Crystal & Symmetry & Case & Functional & Remark & Result \\
\hline
CaB$_2$SiO$_6$ & R-3, No. 148 & S-for-O substitution (S$_{O}$), with 16.7% sulfur & DD-r2SCANH & - & calculated largest E$_g$ near the Fermi energy 6.895 eV; calculated E$_{gap}$ (HOMO-LUMO) 6.895 eV \\
TiNbCAs & P-6m2, No. 187 & P-for-As substitution (P$_{As}$) (next to 6 Ti), site fraction 1/8 & MACE-MPA-0 (machine-learned potential) & - & ΔE$_{sub}$ -0.44 eV \\
Ag3Ga2 & - & (0001) film, about 11 Å thick, with In for the outermost Ga & DFT-HSE06 & doubtful & mean density of states in a window of roughly ±0.2 eV centred on E$_F$ 0.185 states/eV per atom \\
CoAg & P-3m1, No. 164 & (10-10) surface, d$_{slab}$ = 7.0 Å & DFT-r2SCAN & - & mean density of states in a window of roughly ±0.2 eV centred on E$_F$ 0.609 states/eV per atom; spin polarization near the Fermi level -56.25 %; largest local magnetic moment (spin contribution) 2.126 μ_B \\
WMoS$_2$Te$_2$ & P2/m, No. 10 & 2D slab, 3-layer stack & r2SCAN+D3(BJ)-ATM & doubtful & electron affinity (EA) 3.39 eV \\
Co$_8$NiPt$_2$ & Cm, No. 8 & - & r2SCAN+rVV10 & doubtful: it includes the strain energy of another functional's geometry & formation energy per atom -0.06 eV atom⁻¹ \\
Cu$_5$In & P-62m, No. 189 & (10-10) surface, d$_{slab}$ = 7.9 Å & HISS & - & calculated E$_{gap}$ 0.00 eV \\
Ba$_3$MgO & Pm-3m, No. 221 & Sn-for-Mg substitution (Sn$_{Mg}$), site fraction 1/8 & DFT (LDA) & doubtful: it includes the strain energy of another functional's geometry & ΔE$_{sub}$ -2.19 eV \\